DFT results

- an O vacancy in a stack of monoclinic HfO2(010) between TiN(001) electrodes with 3.7 more O per nm², 4.7 Å from the electrode's outer plane at interface 2, in the monoclinic HfO2, at a site bonded to 3 Hf, 9.4×10¹³ per cm²: r2SCAN meta-GGA (remark: one site in one model; only metastable here) charge state at the electrode's Fermi level 1 e, number of Bader electrons that the electrode gains from the defect 0.54, shortest distance across the vacancy, Hf-Hf 3.56 Å